Crystal & System & Functional & Remark & Axial hyperfine parameter b of ⁹¹Zr (defined by A∥ = a + 2b) [MHz] \\
\hline
monoclinic ZrO$_{2}$ & fluorine dopant on an oxygen site neighboring an yttrium dopant on a zirconium site, charge -1, spin 1/2, on the O site with 3 Zr at a mean 2.09 Å, about C1 symmetry, nucleus: Zr with 7 O at 2.05 to 2.29 Å, 5.71 Å from the atom with the most spin & PBEsol on HSE06 geometries & hardly checked against measurements for such a metal; the orbital term is left out, and may be large; the isotropic part lacks core polarization & 0.66 \\